First-principles data

When Pt<sub>6</sub>NiV [No. 6] is calculated with r2SCAN meta-GGA (remark: the magnetic order is undecided), the net magnetization is 0.16 μ_B/atom.
We ran r2SCAN+rVV10 on Li4TeI2 [P-3m1] and found that its net magnetization is 0.00 μ_B/atom.